DFT-LDA gives Mn₂FeCo (Pmmm, orthorhombic) ((001) plane strained biaxially by +1.5%, remaining dimensions unchanged) a ⟨dNN⟩ of 2.404 Å, a minimum first-shell coordination distance d_min of Fe of 2.404 Å and a longest center-to-vertex distance in the Fe coordination polyhedron of 2.797 Å.